DFT results

MgPbS₂ (magnesium lead sulfide) in No. 12, (100) face, film 22.5 angstroms in thickness by DFT (r2SCAN) => electron affinity χ 2.95 eV
Ba-Rh-Ni compound Ba₂RhNi in No. 160, (11-20) face, film 6.4 angstroms in thickness by BEEF-vdW (remark: doubtful: it includes the strain energy of another functional's geometry) => surface energy σ 0.62 J/m^2